DFT results

| Crystal | Symmetry | System | Functional | Result |
|---|---|---|---|---|
| TiMoPt<sub>4</sub>Ag<sub>2</sub> | No. 115 | at the lattice parameters of TiMoCo<sub>4</sub>Ag<sub>2</sub> | HISS | computed band gap 0.00 eV |
| KYZnCl6 | P312 | - | r²SCAN | V/N 28.9 Å³ per atom |